DFT results

Task: estimate the HSE06-D3(BJ)//r2SCAN+rVV10 result for the reaction Mn(CF3COO)* + Cl* → Mn vacancy + MnCl(CF3COO)(g) at a top Mn atom (originally bonded to 5 Cl) on MnCl2(10-14) (1.58 nm² cell) (remark: not checked against measurements).
Answer: etch product desorption energy 2.97 eV

Task: estimate the LAK on r2SCAN geometries result for F-doped rutile GeO₂ (P42/mnm) with 3.12% of the O sites substituted (2.2×10²¹ cm⁻³) (periodically doped with neutral impurities, r2SCAN cell parameters from before doping, excluding SOC) (remark: the same calculation in HSE06 missed its lab check).
Answer: theoretical doping-induced change in the separation of the host-like conduction and valence band edges -0.094 eV

Q: What does DD-PBE0 on HSE06 geometries give for a Ta interstitial defect (Taᵢ) in α-aluminium oxide [R3̄c] (charge +1, spin 1, about S6 symmetry, nucleus: O with 4 Al at 1.84 to 1.98 Å, 4.29 Å from the atom with the most spin, mean of 6 alike) (remark: the sign means little, as η is near 1)?
A: The oxygen-17 quadrupole coupling constant (QCC) is 2.21 MHz.

Q: What does RPBE//rev-vdW-DF2 give for the reaction CH3OH* → CH2OH* + H* on Al/Cu-terminated θ-CuAl2(101) (remark: not checked against measurements)?
A: The reaction energy at infinite separation of the adsorbed species is 0.51 eV.

Q: What does r²SCAN give for an O atom (bonded to 4 In at 2.12 to 2.41 Å) in In-Ga-Zn oxide (amorphous, 5:1:3 metal atomic ratio) (non-defective cell, melt-quench realization 6) (remark: such values missed their lab check; a learned potential made the glass; the sign means little, as η is near 1)?
A: The C_Q(¹⁷O) is -2.65 MHz and the quadrupole asymmetry parameter η is 0.96.

Q: What does HISS give for near-interfacial H_i defect in an a-HfO₂/a-In₂O₃ stack (site in a-In₂O₃ at 4.9 Å from interface no. 1, bound to 1 O in the +1 state and to 1 In in the -1 state, Fermi energy at the a-In₂O₃ valence band edge, vs. H₂ molecules) (remark: one site in one model; not checked against measurements)?
A: The formation energy of the defect with charge q = +1 is -4.22 eV and the formation energy of the defect with charge q = -1 is 4.75 eV.

Q: What does r²SCAN give for a free-standing 1.75 nm thick (001) film of Ni₂Si (dinickel silicide) [Pnma] (30 atomic layers thick, terminated on each side by Ni 0.64 Å above the next Si plane before relaxation, current in the [100] direction at 300 K) (remark: not checked against measurements)?
A: The ballistic conductance per width G/W at -0.2 eV relative to the Fermi level is 10.0 G₀/nm, the ballistic conductance per width G/W at -0.1 eV relative to the Fermi level is 10.6 G₀/nm, the ballistic conductance per width G/W at +0.1 eV relative to the Fermi level is 10.6 G₀/nm and the ballistic conductance per width G/W at +0.2 eV relative to the Fermi level is 11.3 G₀/nm.

Q: What does HSE06 on r2SCAN geometries give for an O atom (bonded to 2 Ga and 2 Zn; to 2 Ga and 1 Zn without the defect; 2.91 Å from the defect) at an O vacancy holding two H (charge +2; as one H on metal and a hydroxyl; the missing O was bonded to 2 Ga and 1 Zn; nearest metals Ga at 1.5 Å, Zn at 2.4 Å, Ga at 2.5 Å, Zn at 3.1 Å and Zn at 3.3 Å) in amorphous Ga-Zn oxide (Ga:Zn = 1:1) (remark: such values missed their lab check; a learned potential made the glass)?
A: The C_Q(¹⁷O) is -3.12 MHz.

Task: estimate the PBEsol on HSE06 geometries result for a B atom occupying a Si lattice site neighboring a Na interstitial defect (B_Si–Naᵢ) in α-quartz silicon dioxide [P3₂21] (charge +1, spin 1/2, about C1 symmetry, nucleus: Na with 6 O at 2.20 to 2.62 Å, part of the defect, 2.26 Å from the atom with the most spin) (remark: not fully relaxed; the isotropic part lacks core polarization).
Answer: isotropic hyperfine constant A_iso of ²³Na -4.67 MHz and axial component (A∥ − A_iso)/2 of the sodium-23 hyperfine tensor 0.86 MHz

Q: What does HSE give for Ge on Zr's site next to Mg on Zr's site in monoclinic ZrO2 [P21/c] (in its lowest form at each charge) (remark: the pair may not be bound; not checked against measurements)?
A: The ΔE_form at ε_vol = -1.5% (hydrostatic), q = -4, E_F at VBM is 250 meV, the ΔE_form at ε_vol = +1.5% (hydrostatic), q = -4, E_F at VBM is -186 meV, the formation energy at -2% (001) biaxial strain relative to the unstrained crystal, charge state -4, Fermi level at the valence band maximum is 647 meV, the formation energy at +2% (001) biaxial strain relative to the unstrained crystal, charge state -4, Fermi level at the valence band maximum is -534 meV, the change in defect formation energy at -1% strain under uniaxial stress along [100], charge state -4, Fermi level at the VBM is 219 meV and the change in defect formation energy at +1% strain under uniaxial stress along [100], charge state -4, Fermi level at the VBM is -218 meV.

Task: estimate the r2SCAN+rVV10//rev-vdW-DF2 result for Mo(acac)3* -> Mo(acac)2* + acac* on Mo(110), C₂H₅ precoverage 3.4 per nm² (1.75 nm² cell, acac: acetylacetonate) (remark: the same calculation in rev-vdW-DF2 missed its lab check on clean surfaces' barriers; it binds differently on the clean surface).
Answer: transition-state destabilisation relative to the clean surface, both energies referenced to the gas (positive = less stable) 2.26 eV

Task: estimate the GGA-PBEsol result for the band of the bend of OH bonded to Ga and In (mixed with the bend of OH bonded to two Zn; the 3rd highest in wavenumber of 3 such; 2 modes per cell) at the reacting site before the step O-H* + O-SiH2(NEt2)* → (O)2SiH2* + HNEt2 (earlier: SiH2(NEt2)2 binds at O-H and loses NEt2 as HNEt2) on amorphous InGaZnO4 with 6.9 OH per nm² (1.2 nm² cell) (remark: such values missed their lab check in r2SCAN+rVV10; one small patch, and a learned potential made the glass).
Answer: intensity-weighted mean harmonic frequency 787 1/cm